{"compound": "ScAlO3 (001)/SrMg2N2 (10-11) interface", "method": "r2SCAN+rVV10", "ideal work of separation [J/m2]": 0.99, "shortest interatomic distance across the interface [Å]": 2.07, "interfacial dipole [eV]": 0.78}
{"compound": "PtSeS/HfSeS van der Waals heterostructure", "method": "HSE06 with r2SCAN's spin-orbit shift", "calculated band gap of the bottom layer [eV]": 1.411, "calculated band gap of the top layer [eV]": 2.111}
{"compound": "MoSi2/Si (111), with Pt segregation", "method": "r2SCAN", "interface energy E_int [J/m2]": 1.18}
{"compound": "CaTa in contact with amorphous SiO2", "method": "r2SCAN", "remark": "a learned potential made the glass", "effective work function [eV]": 2.961, "Φm,vac (separated metal slab) [eV]": 2.657, "unrelaxed Wad [J/m2]": 2.742}
{"compound": "Ti5Ge3/4H-SiC (0001)", "method": "r2SCAN", "interface energy E_int [J/m2]": 1.98}
{"compound": "Ni2Ge/β-Ga2O3 (001)", "method": "r2SCAN", "interface energy E_int [J/m2]": 1.76}
{"compound": "SrBi2Ta2O9 (100)/AgAuF4 (100) interface", "method": "r2SCAN+rVV10", "ideal work of separation [J/m2]": 1.11, "shortest interatomic distance across the interface [Å]": 2.36, "interfacial dipole [eV]": 0.20}
{"compound": "Ba0.5Ca0.5Sn0.5Ti0.5O3/KNbO3 heterojunction on a (001) SrTiO3 substrate", "method": "a dielectric-dependent hybrid+SOC", "valence-band edge of the first layer above that of the second layer [eV]": -0.311, "calculated band gap of the first layer [eV]": 5.146, "calculated band gap of the second layer [eV]": 2.983}
{"compound": "InGaP2 (100) [zincblende (110)]/AgAlSe2 (101) interface", "method": "r2SCAN+rVV10", "ideal work of separation [J/m2]": 0.66, "shortest interatomic distance across the interface [Å]": 2.41, "interfacial dipole [eV]": -0.18}
{"compound": "P-3m1 PtSe2(0001) on P-4m2 InGaAs2(100) [zincblende (110)]", "method": "r2SCAN+rVV10", "shortest interatomic distance across the interface [Å]": 3.07, "interfacial dipole [eV]": 0.23}
{"compound": "MoO3/PtO2 van der Waals heterostructure", "method": "r2SCAN+rVV10", "interface binding energy [meV/Å^2]": 10.15}
{"compound": "rhombohedral MoS2 (0001)/SrZnF4 (101) heterojunction", "method": "r2SCAN+rVV10 with HSE06 band edges", "valence-band edge of the film above that of the substrate [eV]": 3.36, "conduction-band edge of the film above that of the substrate [eV]": -2.88}
{"compound": "Ba5Ta4O15 (0001)/LaP (100) interface", "method": "r2SCAN+rVV10", "ideal work of separation [J/m2]": 0.52, "shortest interatomic distance across the interface [Å]": 2.76, "interfacial dipole [eV]": -1.60}
{"compound": "trigonal GeO2 (10-11)/Sc2Te3 (001) heterojunction", "method": "r2SCAN+rVV10 with HSE06 band edges", "valence-band edge of the film above that of the substrate [eV]": -4.53, "conduction-band edge of the film above that of the substrate [eV]": 0.57}
{"compound": "Ta2Te3 (20-1)/Ba3As14 (010) interface", "method": "r2SCAN+rVV10", "remark": "this method failed a lab check: work of separation", "ideal work of separation [J/m2]": 0.26}
{"compound": "GaSb/Al0.875Ga0.125As0.5Sb0.5 heterojunction on a (001) GaSb substrate", "method": "HSE06+SOC", "conduction-band edge of the second layer above that of the first layer [eV]": 0.122, "valence-band edge of the first layer above that of the second layer [eV]": 0.547, "calculated band gap of the first layer [eV]": 0.589, "calculated band gap of the second layer [eV]": 1.258}
{"compound": "Mo (110)/SnO2 (110) (rutile structure)", "method": "r2SCAN+rVV10 with HSE06 band edges", "Ec − EF at the interface [eV]": -0.36}
{"compound": "B substituting for Si at the type-B CoSi2(111)/Si(111) interface", "system": "areal density 1.95 × 10¹⁴ cm⁻²", "method": "HSE06", "remark": "another sort of site lies lower; the contact is strongly strained; a lone dopant may differ; an idealized interface; the same calculation in r2SCAN failed its lab check", "E(impurity at interface) − E(impurity in bulk Si) [eV]": -0.26, "interface segregation energy with respect to a bulk-like site in CoSi2 [eV]": -0.42, "dopant energy difference (CoSi2 interior minus Si interior) [eV]": 0.16}
{"compound": "PdSi/3C-SiC (100)", "method": "r2SCAN", "interface energy E_int [J/m2]": 1.42}
{"compound": "Lu (0001)/6H SiC (0001)B interface", "method": "r2SCAN+rVV10", "shortest interatomic distance across the interface [Å]": 2.34, "interfacial dipole [eV]": -0.69}
{"compound": "Fm-3m SrF2(111) on Fm-3m Rh(111)", "method": "r2SCAN+rVV10", "remark": "this method missed its lab check", "film's out-of-plane static permittivity": 6.39}
{"compound": "I-42d ZnGeP2(110) on I-42d CuAlS2(110)", "method": "HSE06", "remark": "not checked against measurements", "valence-band edge of the film above that of the substrate [eV]": 0.65, "conduction-band edge of the film above that of the substrate [eV]": -0.61}
{"compound": "largely disordered Au3Al in contact with amorphous ZrO2, with 4.5 interfacial O atoms per nm²", "method": "r2SCAN with HSE06 band edges", "remark": "a learned potential made the glass; doubtful", "EF − Ev at the interface [eV]": 2.95}
{"compound": "HgCdS (25% Hg)/MgSTe (43.75% Te) heterojunction on a (110) ZnTe substrate", "method": "HSE06+SOC", "conduction-band edge of the second layer above that of the first layer [eV]": 1.678, "valence-band edge of the first layer above that of the second layer [eV]": -0.255, "calculated band gap of the first layer [eV]": 1.308, "calculated band gap of the second layer [eV]": 2.731}